Computed values

Compound & Space group & System & Theory & Remark & Result \\
\hline
KZn(BH4)Cl2 & P21/m & (10-1) surface, ending in Cl over H and ZnBH2, from the bulk band edges & HSE06 & - & valence band maximum below the vacuum level 9.00 eV \\
SrHf$_{0.625}$Zr$_{0.375}$O$_3$ & I4/mcm & random alloy & r²SCAN & The cell didn't keep the structure that is given, since the atoms of one kind of site moved 0.35 Å together, so its values are those of a distorted form & avg. interatomic distance for bonded Hf–O pairs 2.08 Å; avg. interatomic distance for bonded Zr–O pairs 2.10 Å \\
Nb$_3$Te$_{0.25}$Rh$_{0.75}$ & Pm$\bar{3}$n & random alloy & r²SCAN & - & atomic volume 17.4 Å³ per atom \\
CsAsSe2 & Pbca & Se vacancy, site 8c at 0.14 0.03 0.42 & r2SCAN+rVV10 with HSE06 band edges & further charges may be stable & PL band width W(300 K) for electron capture by the +1 state 0.28 eV \\
Rb$_2$Gd$_4$Cu$_4$S$_9$ & C2/m & (100) surface, top layer half a plane of S, then Rb & r²SCAN & - & change in distance of the outermost S atoms from the slab midplane on relaxation -0.30 Å \\
Ba$_4$TiN$_4$ & P$\bar{1}$ & carbon on the nitrogen site (C$_{\mathrm{N}}$), site 2i at 0.08 0.64 0.14, in equilibrium with the phases into which the crystal would decompose & r2SCAN with HSE06 band edges & - & defect formation energy E^f for a mid-gap Fermi level 4.54 eV \\
YAl$_7$N$_8$ & Cm & migration of the yttrium vacancy, ion charge: 3, path: the easiest & HSE06 on a learned potential's paths & - & migration barrier via the ion's own sites only 4.18 eV \\
luberoite (Pt$_5$Se$_4$) & - & dilute Au solute & r²SCAN & it replaces Pt & solution energy at the solubility limit 0.53 eV; volume difference relative to the pure host 3.2 Å³ per solute atom \\